Within r2SCAN+rVV10, a 5-atom Au cluster on bare Si(100), with buckled dimers (p(2×2)) (lowest form found, unreacted with the surface) (remark: this method missed its lab check) is found to have a ΔE per atom relative to bulk metal of -0.01 eV and a per-atom atomization energy of the supported cluster, to free atoms and the bare surface of 3.83 eV.
Within r2SCAN+rVV10, Rh_6/α-cristobalite SiO2(101), F coverage 4.9 per nm² (lowest total energy among the structures sampled, no cluster-surface reaction) (remark: this method missed its lab check) is found to have a ΔE per atom relative to bulk metal of 2.70 eV and a per-atom atomization energy of the supported cluster, to free atoms and the bare surface of 3.09 eV.
Within rev-vdW-DF2, Ag ad-cluster of 5 atoms on a freestanding MoS2 sheet one layer thick, lacking one in 16 of its top S atoms (lowest total energy among the structures sampled, no cluster-surface reaction) (remark: the same calculation in r2SCAN+rVV10 missed its lab check) is found to have a ΔE per atom relative to bulk metal of 0.93 eV and a per-atom atomization energy of the supported cluster, to free atoms and the bare surface of 1.84 eV.